{"formula": "HfIrAl2", "sg": "#63", "xc": "r2SCAN meta-GGA", "average net Bader charge per Hf atom [e]": 1.62, "average net Bader charge per Ir atom [e]": -4.29, "average net Bader charge per Al atom [e]": 1.33}
{"formula": "Rb2NiSnF6", "sg": "#225", "xc": "r²SCAN+U", "unsigned on-site spin magnetic moment (Ni, w/ SOC) [μB]": 1.73}
{"formula": "Pa7Te", "sg": "#225", "xc": "r2SCAN meta-GGA", "⟨V_Bader⟩(Pa) [Å^3]": 24.2, "⟨V_Bader⟩(Te) [Å^3]": 25.8}
{"formula": "Pd6PtAg5", "sg": "#71", "xc": "r2SCAN meta-GGA", "density of states at the Fermi level [per eV per atom]": 0.69}